First-principles data

Sr4HfZr3O12 [P-1, #2]
functional: DFT-r2SCAN
ε_inf: 4.20
lattice contribution to the permittivity ε_latt: 29.7
index of refraction (n): 2.05
birefringence δ: 0.009
sub-gap reflectivity R: 0.119
αel: 34.1 Å³ per formula unit

Cs2PuO2Cl4 (cesium plutonyl chloride) [C2/m, #12]
functional: r²SCAN+rVV10
remark: without LO-TO splitting
highest phonon wavenumber at q = 0 (without LO–TO splitting): 941 cm-1

Zn2HfO4 [C2/m, #12], holes
functional: r²SCAN with spin–orbit coupling
max. power factor/τ (T = 300 K): 16 ×10¹⁰ W/(m K² s)
max. power factor/τ (T = 600 K): 47 ×10¹⁰ W/(m K² s)
max. power factor/τ (T = 900 K): 69 ×10¹⁰ W/(m K² s)

NiAlF5 [Immm]
functional: r²SCAN+U and HSE06
ε_inf: 2.09
lattice contribution to the permittivity ε_latt: 4.27
index of refraction (n): 1.45
birefringence δ: 0.035
sub-gap reflectivity R: 0.033
αel: 5.05 Å³ per formula unit